r²SCAN+rVV10 gives tetragonal Bi2YO4Cl (space group P4/mmm) a magnetic moment of 0.0 μ_B/atom.